Computed values

Within RPBE on r2SCAN geometries, an Pt atom inserted into amorphous Ru50Ta50 (inserted into the largest voids, then relaxed, average over sites) (remark: the same calculation in r2SCAN missed its lab check; a learned potential made the glass; single hops understate the barrier to diffusion) is found to have a barrier of the easiest single hop of 1.33 eV. an Y atom inserted into amorphous Ni50Zr50 (inserted into the largest voids, then relaxed, average over sites) was studied in PBEsol on r2SCAN geometries (remark: the same calculation in r2SCAN missed its lab check; a learned potential made the glass; single hops understate the barrier to diffusion), where its barrier of the easiest single hop equals 1.39 eV. an Ti atom inserted into amorphous ZrB2 (inserted into the largest voids, then relaxed, average over sites) was studied in PBEsol on r2SCAN geometries (remark: the same calculation in r2SCAN missed its lab check; a learned potential made the glass; some hops end in hardly any well; single hops understate the barrier to diffusion), where its barrier of the easiest single hop equals 2.49 eV and its solution energy at the easiest hop's saddle (against bulk Ti) equals 2.33 eV. Within PBEsol on r2SCAN geometries, an Pd atom inserted into amorphous W2C (inserted into the largest voids, then relaxed, average over sites) (remark: the same calculation in r2SCAN missed its lab check; a learned potential made the glass; the glass settled further at some sites; single hops understate the barrier to diffusion) is found to have a barrier of the easiest single hop of 2.01 eV. an Ga atom inserted into amorphous Ti47N33O20 (inserted into the largest voids, then relaxed, average over sites) was studied in PBEsol on r2SCAN geometries (remark: the same calculation in r2SCAN missed its lab check; a learned potential made the glass; the glass settled further at some sites; some hops end in hardly any well; single hops understate the barrier to diffusion), where its barrier of the easiest single hop equals 1.02 eV and its solution energy at the easiest hop's saddle (against bulk Ga) equals 2.24 eV. Within r²SCAN, an extra Ta atom in amorphous Ru72B28 (relaxed from the largest voids, mean over sites) (remark: this method missed its lab check; a learned potential made the glass; other atoms move most in some hops; some hops end in hardly any well; single hops understate the barrier to diffusion) is found to have a barrier of the easiest single hop of 2.20 eV. an extra Na atom in amorphous ZrB2 (relaxed from the largest voids, mean over sites) was studied in PBEsol on r2SCAN geometries (remark: the same calculation in r2SCAN missed its lab check; a learned potential made the glass; single hops understate the barrier to diffusion), where its barrier of the easiest single hop equals 2.81 eV and its solution energy at the easiest hop's saddle (against bulk Na) equals 5.06 eV. Within r²SCAN, an Be atom inserted into amorphous Ta50C25N25 (inserted into the largest voids, then relaxed, average over sites) (remark: this method missed its lab check; a learned potential made the glass; the glass settled further at some sites; single hops understate the barrier to diffusion) is found to have a barrier of the easiest single hop of 1.30 eV. Within RPBE on r2SCAN geometries, an extra Li atom in amorphous Ni60Nb40 (relaxed from the largest voids, mean over sites) (remark: the same calculation in r2SCAN missed its lab check; a learned potential made the glass; some hops don't start from their lowest state; single hops understate the barrier to diffusion) is found to have a barrier of the easiest single hop of 0.92 eV. Within PBEsol on r2SCAN geometries, an Sb atom inserted into amorphous Cu50Zr50 (inserted into the largest voids, then relaxed, average over sites) (remark: the same calculation in r2SCAN missed its lab check; a learned potential made the glass; other atoms move most in some hops; single hops understate the barrier to diffusion) is found to have a barrier of the easiest single hop of 1.00 eV. an Nb atom inserted into amorphous TiSi (inserted into the largest voids, then relaxed, average over sites) was studied in r²SCAN (remark: this method missed its lab check; a learned potential made the glass; single hops understate the barrier to diffusion), where its barrier of the easiest single hop equals 1.38 eV and its solution energy at the easiest hop's saddle (against bulk Nb) equals 1.30 eV. an extra K atom in amorphous Cu50Ta50 (relaxed from the largest voids, mean over sites) was studied in r²SCAN (remark: this method missed its lab check; a learned potential made the glass; single hops understate the barrier to diffusion), where its barrier of the easiest single hop equals 1.44 eV. an Sb atom inserted into amorphous TiSi (inserted into the largest voids, then relaxed, average over sites) was studied in r²SCAN (remark: this method missed its lab check; a learned potential made the glass; single hops understate the barrier to diffusion), where its barrier of the easiest single hop equals 1.69 eV and its solution energy at the easiest hop's saddle (against bulk Sb) equals 2.84 eV. Within RPBE on r2SCAN geometries, an Hf atom inserted into amorphous Ta4N (inserted into the largest voids, then relaxed, average over sites) (remark: the same calculation in r2SCAN missed its lab check; a learned potential made the glass; single hops understate the barrier to diffusion) is found to have a barrier of the easiest single hop of 2.43 eV and a solution energy at the easiest hop's saddle (against bulk Hf) of 2.57 eV. an La atom inserted into amorphous MoN (inserted into the largest voids, then relaxed, average over sites) was studied in PBEsol on r2SCAN geometries (remark: the same calculation in r2SCAN missed its lab check; a learned potential made the glass; some hops end in hardly any well; single hops understate the barrier to diffusion), where its barrier of the easiest single hop equals 2.60 eV. Within RPBE on r2SCAN geometries, an In atom inserted into amorphous TiB2 (inserted into the largest voids, then relaxed, average over sites) (remark: the same calculation in r2SCAN missed its lab check; a learned potential made the glass; some hops end in hardly any well; the glass settled further at some sites; single hops understate the barrier to diffusion) is found to have a barrier of the easiest single hop of 3.03 eV.